Computed values

formula, space group, method, r2SCAN band gap without spin-orbit coupling [eV]
C₃₆H₃₀N₄, "P1̄, #2", r²SCAN, 0.69
Cs₃RhCl₆, "C2/m, #12", r²SCAN, 2.25
BiAl₂BO₆, "C2/c, #15", r²SCAN, 3.91
tetrapotassium diphosphate (K₄P₂O₇), "P6₃/mmc, #194", r²SCAN, 4.42